rev-vdW-DF2 predicts that the band of the antisymmetric C-H stretch of CH3 bonded to N (the lower in wavenumber of 2 such; 7 modes per cell) at the reacting site before the step O-Mo(NMe2)3* → O-MoH(NMe2)2* + MeN=CH2 (earlier: Mo(NMe2)4 binds at O-H and loses NMe2 as HNMe2) on α-cristobalite SiO2(101) with 4.9 single silanols per nm² (1.6 nm² cell) (remark: such values missed their lab check in r2SCAN+rVV10) has an intensity-weighted mean harmonic frequency of 2936 cm⁻¹. r2SCAN+rVV10//rev-vdW-DF2 gives CH₂CHCH(CH₂)O(a) → CH₂CHCHCH₂(a) + O(a) on the Ir(100) facet (remark: the same calculation in rev-vdW-DF2 missed its lab check) an E_a from the adsorbed reactant of 0.73 eV. LAK on r2SCAN geometries predicts that an O atom (bonded to 1 In and 2 Ga; 3.11 Å from the defect) at an O vacancy holding two H (charge 0; as two H on metals; the missing O was bonded to 3 Ga; nearest metals Ga at 1.6 Å, Ga at 2.1 Å, Ga at 2.4 Å, In at 3.3 Å and Ga at 3.4 Å) in indium gallium oxide (amorphous, 1 In per 1 Ga) (remark: such values missed their lab check; a learned potential made the glass; includes a lasting rearrangement of the glass) has a ¹⁷O quadrupolar coupling constant C_Q of 5.36 MHz. ωB97M-V/SMD//B3LYP-D4 predicts that the second transition state in the aqueous cleavage of the Si-O bond of Si(OH)3-OH by OH⁻ (no further explicit waters, etchant at 1 mol/L, associative path; at this point: Si-O breaks) has a Si-O WBO (bond to leaving group) of 0.21, a central Si atomic charge (IAO) of 1.91 e and an IAO partial charge of the leaving oxygen atom of -1.10 e. ωB97M-V/SMD//B3LYP-D4 predicts that acetic acid-induced Si–O scission in SiF₃-OSiH₃ (a cluster mimicking SiO₂) in aqueous medium (3 further explicit waters, etchant at 1 mol/L, an alternative to the lowest path found, associative path) (remark: this method missed its lab check; a structure keeps a stray imaginary mode) has a Δ‡G at 25 °C (greatest increase from the reactants or any preceding local minimum) of 61.6 kJ mol⁻¹. HSE06 on r2SCAN geometries predicts that a Ga atom (bonded to 4 O; 3.14 Å from the defect) at interstitial H (charge -1; as H on metal; nearest metals Zn at 1.7 Å, In at 1.8 Å, Zn at 2.8 Å, Ga at 3.1 Å and In at 3.2 Å) in amorphous indium gallium zinc oxide with an atomic ratio of In:Ga:Zn = 3:1:1 (remark: such values missed their lab check; a learned potential made the glass; usually not the lowest form at this charge) has a ⁷¹Ga C_Q of 15.6 MHz. PBEsol ΔSCF on r2SCAN+rVV10 geometries gives a C atom (bonded to 3 H and N; C-N 1.45 Å; one of 6 alike) of intact adsorbed Sn(NMe2)4 on dimerized Si(100) (2×1) with a monolayer of F, one on each dimer atom (coverage 0.85 per nm²) (remark: its lab check passed, but had no case like this; at best metastable, as a reacted form is lower) a C 1s BE (vs. E_vac of the adsorbate-free surface, one-point calibration to experiment) of 291.83 eV. r2SCAN predicts that zinc substituting for silicon in zincblende Si₀.₅Ge₀.₅ (space group F4̄3m, cubic) (an ordered alloy, net spin 2 μB at charge 0 and 1 μB at charge -1) (remark: the spin is unsure; depends on the cell's size; this method missed its lab check) has a (0/−) charge transition level above the VBM of 0.11 eV and a (0/−) charge transition level below the CBM of 0.66 eV.